DFT results

When W$_{3}$P (space group I$\bar{4}$2m, tetragonal) is calculated with PBE, the density is 16.35 g/cm³, the energy above competing phases is 77 meV/atom, the cohesive energy is 7.30 eV/atom and the states at Fermi level is 0.60 per eV per atom. When KCN (space group P6$_{3}$mc, hexagonal) is calculated with r2SCAN, the density is 1.17 g/cm³, the energy above competing phases is 196 meV/atom and the cohesive energy is 4.72 eV/atom. When KCN (cubic, Fm-3m) is measured, the density is 1.553 g/cm³ (single crystal, 298 K).